{"compound": "Bi-substituted 3C-SiC (F-43m, 0.926% of the Si sublattice, dopant concentration 4.5×10²⁰ cm⁻³)", "system": "periodic array of neutral dopants, at the undoped r2SCAN lattice", "method": "r2SCAN", "remark": "not checked against measurements", "mean lattice strain Δa/a on cell relaxation [%]": 0.178, "linear lattice strain per unit dopant concentration [Å^3]": 3.98, "calculated bandgap shift caused solely by the dopants' lattice strain [eV]": 0.003}
{"compound": "3C-SiC crystal (F-43m) with 1.5×10²¹ antimony atoms per cubic centimeter incorporated on 3.12% of its silicon sites", "system": "periodic array of neutral dopants, at the undoped r2SCAN lattice", "method": "r2SCAN", "remark": "not checked against measurements", "mean lattice strain Δa/a on cell relaxation [%]": 0.444, "linear lattice strain per unit dopant concentration [Å^3]": 2.94, "calculated bandgap shift caused solely by the dopants' lattice strain [eV]": 0.009}